| Formula | Method | Result |
|---|---|---|
| P4/nmm ZrSiS(001) on P-3m1 MgI2(0001) | r2SCAN+rVV10 | shortest distance across the interface 3.83 Å; interface dipole potential 0.197 eV |
| rhombohedral PdCoO2(01-12) deposited on rhombohedral CdCN2(11-20) | r2SCAN+rVV10 | shortest distance across the interface 2.12 Å; interface dipole potential 0.797 eV |
| fcc Al(111) deposited on orthorhombic NiSi(111) | r2SCAN+rVV10 | shortest distance across the interface 2.26 Å |
| R32 Ni3S2(10-11) on F-43m BN(100) | r2SCAN+rVV10 | shortest distance across the interface 1.88 Å; interface dipole potential -0.166 eV |
| monoclinic Pt6Si5(001) deposited on trigonal MgCl2(0001) | r2SCAN+rVV10 | shortest distance across the interface 3.25 Å; interface dipole potential 0.909 eV |
| Pnma SrHfO3(010) on P4/nmm AgLaOS(001) | r2SCAN+rVV10 | shortest distance across the interface 2.31 Å |
| fcc Au(111) deposited on defect chalcopyrite ZnAl2Se4(001) | r2SCAN+rVV10 | shortest distance across the interface 2.44 Å; interface dipole potential -0.732 eV |
| P4/mbm Ta3B2(100) on R3m InGaZnO4(11-20) | r2SCAN+rVV10 | shortest distance across the interface 1.96 Å; interface dipole potential 0.127 eV |
| trigonal SiO2(01-11) deposited on trigonal BeF2(10-10) | r2SCAN+rVV10 | shortest distance across the interface 1.47 Å |
| tetragonal Zr3Te(110) deposited on cubic BeS(110) | r2SCAN+rVV10 | shortest distance across the interface 2.42 Å; interface dipole potential -0.397 eV |
| bcc Mo(111) deposited on orthorhombic Sb2Se3(100) | r2SCAN+rVV10 | shortest distance across the interface 2.45 Å; interface dipole potential -0.953 eV |
| P63/mmc C(0001) on R-3c GaF3(0001) | r2SCAN+rVV10 | shortest distance across the interface 2.89 Å; interface dipole potential -1.83 eV |
| trigonal PtSe2(0001) deposited on trigonal MgBr2(0001) | r2SCAN+rVV10 | shortest distance across the interface 3.79 Å; interface dipole potential 0.273 eV |
| cubic TiN(100) deposited on hexagonal AuSn(10-11) | r2SCAN+rVV10 | shortest distance across the interface 2.39 Å |
| Fm-3m Au(110) on Pm-3m TlBr(110) | r2SCAN+rVV10 | shortest distance across the interface 2.69 Å; interface dipole potential 0.365 eV |
| body-centered tetragonal In(110) deposited on cubic BP(110) | r2SCAN+rVV10 | shortest distance across the interface 2.37 Å; interface dipole potential -1.38 eV |
| orthorhombic Au2O3(110) deposited on cubic Ge(100) | r2SCAN+rVV10 | shortest distance across the interface 1.76 Å; interface dipole potential 2.23 eV |
| hexagonal MoC(10-10) deposited on cubic BaSnO3(110), lattice match 2 | r2SCAN+rVV10 | shortest distance across the interface 1.36 Å; interface dipole potential 0.691 eV |
| cubic Fe(100) deposited on antifluorite K2Te(111), lattice match 2 | r2SCAN+rVV10 | shortest distance across the interface 2.99 Å; interface dipole potential 2.61 eV |
| fcc Ag(100) deposited on antifluorite K2Te(111), lattice match 3 | r2SCAN+rVV10 | shortest distance across the interface 3.10 Å; interface dipole potential 2.53 eV |
| Pnma SrNbO3(010) on Pnma SrHfO3(010) | r2SCAN+rVV10 | shortest distance across the interface 2.04 Å; interface dipole potential 1.49 eV |
| rhombohedral Ti8C5(0001) deposited on hexagonal GaN(0001)A, lattice match 2 | r2SCAN+rVV10 | shortest distance across the interface 1.94 Å; interface dipole potential -1.40 eV |
| cubic AcH2(111) deposited on hexagonal BeO(11-20) | r2SCAN+rVV10 | shortest distance across the interface 1.46 Å; interface dipole potential -0.506 eV |
| cubic TaIr3(111) deposited on rhombohedral Al2O3(0001) | r2SCAN+rVV10 | shortest distance across the interface 2.34 Å; interface dipole potential 1.95 eV |